formula	case	method	remark	result
gallium ad-atom on a free-standing GaTe sheet one layer thick	-	rev-vdW-DF2	such values missed their lab check	(+/0) donor level above the valence band 1.05 eV; (+/0) donor level below the conduction band 0.41 eV; ε(+1/0) vs. vacuum -4.45 eV
gaseous Cd(OH)2	name: dihydroxocadmium	ωB97X-D3(BJ)	-	distance between the central Cd atom and a coordinating O atom 1.959 angstrom; bond angle ∠(O–Cd–O) 176 deg